Calculated properties

Al4Pt3 (C2/m, no. 12), at the lattice parameters of Ni3Al4
functional: PBEsol
electronic DOS in a window of about ±0.2 eV centered on the Fermi energy: 0.302 states/eV per atom

SnCaF4 (P21, no. 4)
functional: PBE
remark: doubtful
average nearest-neighbour interatomic distance: 2.249 angstrom